formula  space group  system  method  remark  result  experiment
rutile WO2  P42/mnm  -  SCAN  doubtful  density of states within about 0.2 eV of the Fermi energy 0.281 states/eV per atom  -
RuNiCu3  I4mm  -  DFT-LDA  -  density of states within about 0.2 eV of the Fermi energy 1.003 states/eV per atom  -
Ge$_2$Al$_2$S$_5$  -  two-dimensional structure  DFT (PBEsol)  -  density of states within about 0.2 eV of the Fermi energy 0.045 states/eV per atom  -
ScInSe$_2$Te  -  two-dimensional structure, lattice parameters set to ScAsSe$_2$Te values  DFT (PBE)  -  density of states within about 0.2 eV of the Fermi energy 0.168 states/eV per atom  -
CoAg2Al  P3m1  at 15 GPa  LDA (VWN)  -  density of states within about 0.2 eV of the Fermi energy 0.612 states/eV per atom; average Fermi velocity 4.288 10⁵ m/s; spin polarization ratio near the Fermi energy -8.30 %; largest local magnetic moment (spin contribution) 0.522 μB  -
AlBP2  P-3m1  at 1.5 GPa  r²SCAN+D4  -  density of states within about 0.2 eV of the Fermi energy 0.280 states/eV per atom  -
MnFePt$_2$  No. 119  -  WC  -  density of states within about 0.2 eV of the Fermi energy 0.669 states/eV per atom; average Fermi velocity 3.313 10⁵ m/s; spin polarization ratio near the Fermi energy 54.13 %; largest local magnetic moment (spin contribution) 3.413 μB  -
alpha-NiS  P63/mmc  on the lattice of NiAs  DFT (PBE)  -  density of states within about 0.2 eV of the Fermi energy 0.833 states/eV per atom; average Fermi velocity 3.195 10⁵ m/s; largest local magnetic moment (spin contribution) 0.000 μB; orientationally averaged unscreened plasma frequency 4.781 eV; free-carrier plasma energy in the ab plane 4.199 eV; Drude ħω_p (c-axis component) 5.771 eV  unstrained NiS (NiAs type, P63/mmc): ordered moment = 1.66 μB (for Ni, 4.2 K, neutron diffraction)
RhCo  R-3m  at 12 GPa  r2SCAN meta-GGA  -  density of states within about 0.2 eV of the Fermi energy 1.030 states/eV per atom; average Fermi velocity 4.222 10⁵ m/s; spin polarization ratio near the Fermi energy -58.24 %; largest local magnetic moment (spin contribution) 2.068 μB  -
AgMgAuSn  No. 216  lattice parameters set to LiMgAuSn values  PW91  -  density of states within about 0.2 eV of the Fermi energy 0.303 states/eV per atom; average Fermi velocity 8.888 10⁵ m/s  -
Li$_2$Ag$_4$O$_3$  No. 164  -  DFT (PBEsol)  -  density of states within about 0.2 eV of the Fermi energy 0.464 states/eV per atom  -
Ti2Pd3  Cmcm  +1.2% shear strain between [010] and [001]  DFT (PBEsol)  -  density of states within about 0.2 eV of the Fermi energy 0.804 states/eV per atom; E(ε) − E(0) 0.122 meV/atom; τ 0.217 GPa  -
Ga2S2Se  P-3m1  -  rev-vdW-DF2  -  density of states within about 0.2 eV of the Fermi energy 0.449 states/eV per atom  -
SnSb$_7$  No. 148  -  r2SCAN meta-GGA  -  density of states within about 0.2 eV of the Fermi energy 0.443 states/eV per atom  -
LiPb  No. 187  -  revTPSS  -  density of states within about 0.2 eV of the Fermi energy 0.352 states/eV per atom  -
HfTaNb$_2$N$_4$  No. 10  -  r2SCAN meta-GGA  -  density of states within about 0.2 eV of the Fermi energy 0.366 states/eV per atom  -